Computed values

When N trapped at a vacancy of Si in hexagonal VSi2 (P6_222, #180) (N next to 1 Si and 3 V, including the vacancy's formation, N taken from N2 gas, removed Si referred to the pure element) is calculated with r2SCAN (remark: not checked against measurements), the solution energy without ZPE correction is 2.57 eV and the ZPE-corrected solution energy is 2.58 eV.
We ran r2SCAN ΔSCF on r2SCAN+rVV10 geometries on an Al atom (in C3H7AlO; bonded to O, and to 3 O of the surface) of the adsorbed product of the step O-H* + O-AlMe(OiPr)* → (O)2Al(OiPr)* + CH4 (earlier: AlMe2(OiPr) monomer binds at O-H and loses Me as CH4) on (0001) face of hexagonal-phase La2O3 after hydroxylation, with OH at an areal density of 10.0 nm⁻² (coverage 0.83 per nm²) (remark: not checked against measurements; one of several forms of this termination; the surface is metastable, as it has a lower form; the product may have lower forms; a little less sure, as it converged slowly) and found that its relative Al 2p3/2 binding energy (zero at Al bonded to O and 2 C in gas-phase Me2AlOiPr) is -2.83 eV and its Al 2p3/2 final-state (relaxation) shift relative to Al bonded to O and 2 C in gas-phase DMAI is -1.15 eV.
When the reaction Hf(NH2)Cp2Cl2* → HfCp2(NH)Cl2* + H* on Hf/N-terminated HfN(100) is calculated with rev-vdW-DF2 (remark: this method missed its lab check; an adsorbate's ring lies on the surface, and has nearly left its metal), the Ea from the adsorbed reactant is 0.87 eV.
When a P interstitial (P_i) in α-Al2O3 (R-3c, #167) is calculated with r2SCAN (remark: the guest may have taken a host atom's site), the nearest-neighbour distance dNN of P (neighbour: Al), charge -3 is 2.08 Å.
When the reaction Zr(CH3)4* → Zr vacancy + Zr(CH3)4(g) at a top Zr atom (originally bonded to 6 F; already out on the surface, 6.4 Å from its lattice site) on fluorinated (-111)-oriented slab of monoclinic ZrO2 with 18.0 × 10¹⁴ fluorine atoms per cm² (in a rebuilt form of the surface, 1.33 nm² cell) is calculated with ωB97M-V//r2SCAN+rVV10 (remark: not checked against measurements; the surface has many rebuilt forms, and lower ones may exist; the surface is metastable, as it has a lower form), the energy cost of releasing the etch product from the surface into the gas phase is 1.70 eV.
When the Mg-Li pair (Mg_Al–Li_Al) in wurtzite AlN (charge -1, spin 1, about Cs symmetry, nucleus: Mg with 4 N at 2.01 to 2.05 Å, part of the defect, 2.02 Å from the atom with the most spin) is calculated with DD-PBE0 on HSE06 geometries (remark: the isotropic part lacks core polarization), the A_iso(²⁵Mg) is 1.75 MHz and the b(²⁵Mg) = (A∥ − a)/2 is -0.31 MHz.
When the reaction Y-O + NH3 → Y-NH2 + H-O of one molecule with one Y-O bond in Y2Si2O7 in the amorphous state (at one 2.37 Å bond picked as typical, with the attacked Y bonded to 7 O, and the leaving O to 1 Si and 2 Y at angles of 87° and 129° to the bond) is calculated with rev-vdW-DF2 on r2SCAN+rVV10 geometries (remark: the same calculation in r2SCAN+rVV10 missed its lab check on reaction energies; a learned potential made the glass; other bonds change too; the search is unsure in glasses with a metal; the attacked bond doesn't fully break), the ΔEr with respect to the isolated gas molecule and the empty glass host (exothermic if < 0) is 2.06 eV.
When an N dangling bond (backed by two Si) near the interface of Si3N4 on Si(001) (0.0 Å into the Si from interface 2, total charge -1, reaction: N-H + H in a bond of the channel → bare N + H2) is calculated with HSE06 + transition-state theory with a kT/h prefactor (remark: one path at one site in one model; the bonds that change differ from those named; not checked against measurements), the log10 kf (kf in s⁻¹, ZPE-corrected) at 125 °C is -2.0 and the log10 kf (kf in s⁻¹, ZPE-corrected) at 400 °C is 4.3.
When an O atom (bonded to 4 In at 2.08 to 2.27 Å) in amorphous In-Zn mixed oxide with a molar In-to-Zn ratio of 5:1 (defect-free, quenched sample 4) is calculated with r2SCAN with semicore states (remark: such values missed their lab check; a learned potential made the glass), the ¹⁷O quadrupolar coupling constant C_Q is -1.97 MHz.
We ran DD-PBE0 on fluorine substituting for oxygen in amorphous indium zinc oxide with In:Zn = 1:1 (remark: a learned potential made the glass; not checked against measurements; the sites that gave a value needn't be typical; some of the neutral vacancies are shallow in r2SCAN, and may ionise in a larger cell) and found that its standard deviation over sites of the Fermi level, counted upwards from the conduction band minimum, at which the ion takes two electrons and parts into a neutral O vacancy and a distant ion (charge +1) is 0.24 eV.
We ran r2SCAN on Mg at the coincidence interface of Rh(111) with β-Si3N4(0001) (one solute atom per 1.56 nm², matched at 25:3 surface cells, rotated by 30°, Si3N4 strained by 2% and 2%) (remark: not checked against measurements; an idealized interface, with no sites tried inside the Si3N4; the host has moments that may be an artifact; the fracture surfaces are metastable; includes a transfer of charge that parted faces wouldn't have) and found that its E_seg^FS, solute from a bulk substitutional site in Rh to the Si3N4 fracture surface (negative = binding) is -0.96 eV.
We ran RPBE//rev-vdW-DF2 on SiHCl3* → SiCl3* + H* on a RuSi(110) slab (CsCl type, Ru/Si-terminated) with a preadsorbed Si coverage of 14.4 nm⁻² (0.97 nm² cell) (remark: the reactant is unbound in this method, so this means little) and found that its Ea from the adsorbed reactant is 1.00 eV.
When cubic BAs (F-43m, #216) (under a constant hydrostatic pressure of 8 GPa, in tension along [100], other stresses relaxed, stress and strain counted from the hydrostatic state) is calculated with r2SCAN, the transverse strain along [010] at 1% tensile strain is -0.2 %, the transverse strain along [010] at 2.5% tensile strain is -0.5 %, the transverse strain along [010] at 5% tensile strain is -0.9 %, the transverse strain along [010] at 7.5% tensile strain is -1.3 %, the transverse strain along [010] at 10% tensile strain is -1.6 % and the transverse strain along [010] at 12.5% tensile strain is -1.8 %.
When the N-C pair (N_Ge–C_Ge) in diamond-cubic Ge (at the measured lattice, charge -3, C1 symmetry) is calculated with PBEsol, the bond length r(C–N) at the defect centre (64-site cell, one-point Brillouin-zone sampling) is 1.241 Å.
When a vacuum-separated Hf0.5Zr0.5O2 (001) slab containing 6 cation planes and constructed from the antipolar orthorhombic structure (space group Pbca) (indexed on a 10.0 × 5.2 × 5.1 Å cell, Hf and Zr in alternate planes, bare, doped with 1 Ge for Hf per 53 Å² cell, dopants in the second cation layer) is calculated with r2SCAN on r2SCAN+rVV10 geometries (remark: the same calculation in r2SCAN+rVV10 missed its lab check), the segregation energy of Ge from the film's middle, negative if favorable is -0.754 eV per Ge.
When Re interstitial migration in tetragonal TiTaN2 (I4_1/amd, #141) (an ordered alloy) is calculated with optB86b-vdW on r2SCAN geometries (remark: not checked against measurements), the migration barrier Em (∥ [100]) is 1.24 eV, the 3D migration barrier is 1.33 eV and the solution energy at the highest saddle point, relative to bulk Re is 10.34 eV.
When Ag on Ga's site in β-Ga2O3 (C2/m) (charge -1, spin 1/2, on the Ga site with 6 O at a mean 2.00 Å, about C1 symmetry, nucleus: Ga with 6 O at 1.95 to 2.10 Å, 3.14 Å from the atom with the most spin) is calculated with HSE06 (remark: the isotropic part lacks core polarization), the ⁶⁹Ga isotropic hyperfine coupling is -19.9 MHz and the b(⁶⁹Ga) (axial hf term, A∥ = a + 2b) is -0.21 MHz.
When one impact of a neutral 35 eV Ar atom on two-dimensional WS2 monolayer (incident along the normal, aimed at a point 0.1 Å from the highest atom, which is S, on a line that passes 0.10 Å from S at the top and 1.73 Å from W 1.6 Å below the top, slab at 0 K, at the moment of the greatest force on the projectile) is calculated with RPBE on r2SCAN geometries (remark: not checked against measurements; one trajectory, not a mean), the relative potential energy (reference: substrate at rest, projectile far from the surface) is 17.59 eV.
We ran ωB97M-V/SMD//B3LYP-D4 on the first transition state in the aqueous cleavage of the Si-O bond of Si(CH3)(OH)2-OSiH3 (a cluster model of a low-k organosilicate) by water (no further explicit waters, etchant at 1 mol/L, associative path; at this point: Si-O forms) and found that its WBI of the Si–O bond to the leaving group is 0.60, its IAO net charge q(Si) of the central atom is 1.80 e, its partial charge on the leaving oxygen from intrinsic atomic orbital analysis is -1.03 e and its Wiberg bond order of the Si–O bond being formed is 0.32.
When tetragonal (P42/nmc) Hf0.25Zr0.75O2:Gd with Gd at a cation-site fraction of 6.25% and compensating V_O at an O-site fraction of 1.56% (stress-free, one quasi-random Zr23Hf7Gd2O63 cell) is calculated with r2SCAN+rVV10 (remark: not checked against measurements), the bulk modulus (Voigt–Reuss–Hill average) is 177 GPa and the isotropic aggregate shear modulus, (GV + GR)/2 is 62 GPa.
When the band of the Hf-O stretch of O bonded to Hf and Sn (one mode per cell) at the reacting site after the step Sn-O-H* + HfCl4 → Sn-O-HfCl3* + HCl (earlier: SnCl4 binds at O-H and loses Cl as HCl, then H2O replaces the grafted group's Cl with OH, releasing HCl (three times)) on α-cristobalite SiO2(101) with 4.9 single silanols per nm² (1.6 nm² cell) is calculated with r2SCAN+rVV10 (remark: not checked against measurements; the product may have lower forms; less sure, as it couples to atoms that were held), the surface-normal component of the infrared intensity per cell is 24 km/mol.
We ran RPBE at r2SCAN's lattice on Cd on In's site next to Si on In's site in zinc-blende InP (F-43m) (charge 0, Cs symmetry) (remark: further local modes may be missing) and found that its mean bond length d_Si–P from the defect Si to its 4 nearest P atoms (64-atom host supercell, 1×1×1 k-mesh) is 2.307 Å.
We ran RPBE at r2SCAN's lattice on the Si-La pair (Si_Zr–La_Zr) in monoclinic ZrO2 (P2_1/c, #14) (charge -1, C1 symmetry, local vibrational mode: the 3rd highest of 3) (remark: its lab check passed, but had no case like this; may lie within the host's longitudinal optical band) and found that its harmonic vibrational wavenumber is 807 1/cm.
When an ordered monolayer of the thiol C8H18S (R-SH → RS* + ½ H2, R = octyl) on bare CoSi2(111), ending in a Si-Co-Si trilayer (3.28 molecules per nm², 2 per cell) is calculated with rev-vdW-DF2 (remark: this kind of calculation missed its lab check; such changes were mostly too negative), the coating-induced work function change is -1.59 eV.
When randomly placed Zr atoms on Sc sites in cubic Al3Sc (Pm-3m, #221) (5.8 per 100 lattice sites, or 23% of the Sc sites) is calculated with PBEsol, the ρ is 3.36 g cm⁻³ and the volume change relative to the perfect crystal with the same number of lattice sites (uncertainty at least 0.5 percentage points) is -0.3 %.
When an O atom (bonded to 4 In; 3.65 Å from the defect) (the higher in coupling of 2 such) at interstitial H (charge -1; as a hydroxyl; nearest metals In at 2.5 Å, In at 2.6 Å, In at 2.6 Å, In at 2.7 Å and In at 3.0 Å) in In2O3 in the amorphous state is calculated with HSE06 on r2SCAN geometries (remark: such values missed their lab check; a learned potential made the glass; it may ionize in a larger cell; metals trap two of the electrons, and in HSE06 such forms are almost never as stable as charge +1; includes a lasting rearrangement of the glass), the ¹⁷O quadrupolar coupling constant C_Q is 1.86 MHz.
We ran ωB97X-D3(BJ) on the homogeneous gas-phase protolytic reaction between Zr(NH2)Cl3 and NH3 producing Zr(NH2)2Cl2 and HCl and found that its length of the reacting Zr–Cl bond in the first reactant is 2.34 Å, its MBO of the reacting Zr–Cl bond in reactant 1 is 1.06, its Hirshfeld charge q_Zr in reactant 1 is 0.68 e, its second reactant's reacting H–N bond length is 1.01 Å and its Mayer bond order (MBO) of the reactive H–N bond in the second reactant is 1.00.
We ran PBEsol on r2SCAN geometries on dissolved Ca in orthorhombic ZrSi2 (Cmcm, #63) (rich limits set by the pure elements or spontaneous vacancies, ignoring other compounds) (remark: the same calculation in r2SCAN missed its lab check) and found that its equilibrium Ea for Si-vacancy-assisted diffusion from the ground-state site, Zr-rich is 0.75 eV and its equilibrium activation energy Q for diffusion via Si vacancies in the Si-rich limit, measured from its lowest-energy site is 4.65 eV.
We ran HSE06 ΔSCF on r2SCAN geometries on the La-C pair (La_Hf–C_O) in baddeleyite-type HfO2 (charge -1, on the O site with 4 Hf at 2.14 to 2.25 Å, atom: Hf with 6 O at 2.02 to 2.38 Å and 1 C at 2.09 Å, 2.1 Å from the defect) (remark: such values missed their lab check, which had only other elements; the frozen core may make Hf's shifts 10 to 20% too large) and found that its Hf 4f core-electron binding energy shift (ΔCEBE) relative to the pristine lattice is -1.20 eV.
We ran PBEsol on randomly placed Ge atoms on Ta sites in cubic Ta (Im-3m, #229) (12.0 per 100 lattice sites) and found that its typical spacing from one germanium atom to the closest other germanium atom is 3.33 Å, its typical interatomic distance from germanium to the closest tantalum atom is 2.73 Å and its typical spacing from one tantalum atom to the closest other tantalum atom is 2.78 Å.
We ran HSE06 on interstitially incorporated C close to where the SiO2 film meets the 4H-SiC(1-100) substrate (0.9 Å into the 4H-SiC from interface 1, bonded to 3 C at charge +2, bonded to 3 C + 1 Si at charge -2) (remark: one site in one model; includes a wider rearrangement of the stack; the defect moves or rebonds away from this site; this method missed its lab check) and found that its E_opt(0 → -1) above EV of 4H-SiC is 3.44 eV, its reorganisation energy released in charge state -1 after vertical charge transition from 0 is 0.50 eV, its E_opt(-1 → 0) above EV of 4H-SiC is 2.40 eV, its reorganisation energy released in charge state 0 after vertical charge transition from -1 is 0.54 eV and its mass-weighted structural difference between the equilibrium geometries in charge states 0 and -1 is 1.5 amu^½ Å.
When a bismuth substitutional on aluminum in cubic AlRh (Pm-3m) is calculated with r2SCAN (remark: not checked against measurements), the dissolution energy of Bi with elemental bulk Bi and Al as reference states is 5.25 eV.